First-principles data

HSE06 hybrid DFT gives Sc2IrNi2Pt [P1] a density of states within about 0.4 eV of the Fermi energy of 0.610 states/eV per atom. DFT (PBEsol) gives Ir2Co3Si5 [C2/m, no. 12] (uniaxial strain ε = +0.8% along [100]) a density of states within about 0.2 eV of the Fermi energy of 0.516 states/eV per atom, an energy difference ΔE with respect to the unstrained lattice of 0.326 meV atom⁻¹ and a uniaxial stress (+ tensile, − compressive) of 1.120 GPa.